Computed values

HfTi2VO8 [Cm] / PBE (remark: doubtful) / conduction-band effective mass 5.79 mₑ
tetragonal Li<sub>2</sub>O<sub>7</sub>SrTa<sub>2</sub> [I4/mmm], ε_[001] = +3%, uniaxial / PBE / conduction-band effective mass 0.43 mₑ
monoclinic ordered ZnGa<sub>0.5</sub>Al<sub>1.5</sub>O<sub>4</sub> [Cm], under biaxial strain of -3% in the (010) plane / PBE+D4 / conduction-band effective mass 0.33 mₑ
rhombohedral ordered YSc<sub>0.5</sub>Al<sub>0.5</sub>N<sub>2</sub> [R-3m] / PBE / conduction-band effective mass 0.26 mₑ
6H-CSi / PBEsol+D3(BJ) / conduction-band effective mass 0.49 mₑ [measured: electron mass 0.61 m_e (6H)]
rhombohedral ordered Cd<sub>0.5</sub>Zn<sub>0.5</sub>SnO<sub>3</sub> [R3], +2.25% uniaxial deformation along [0001], cell otherwise fixed / PBEsol / conduction-band effective mass 0.17 mₑ
cubic ordered AlSb<sub>0.25</sub>As<sub>0.75</sub> [P-43m] / PBEsol / conduction-band effective mass 0.15 mₑ
monoclinic AlInN<sub>3</sub>Sc [C2/m] / WC / conduction-band effective mass 0.72 mₑ
rhombohedral ordered In<sub>0.5</sub>Al<sub>0.5</sub>P [R3m], (0001) biaxial strain, ε<sub>∥</sub> = +2%, ε<sub>⊥</sub> = 0 / r2SCAN / conduction-band effective mass 0.13 mₑ
monoclinic GeO<sub>6</sub>Si<sub>2</sub> [C2], ε_[010] = -1%, uniaxial / optB88-vdW / conduction-band effective mass 0.53 mₑ
Rb2CsScF6 [I4/m], -1.2% biaxial strain in the (110) plane / LDA / conduction-band effective mass 0.49 mₑ
monoclinic ordered Ge<sub>1.5</sub>Si<sub>1.5</sub>N<sub>4</sub> [Pm] / PBE / conduction-band effective mass 0.37 mₑ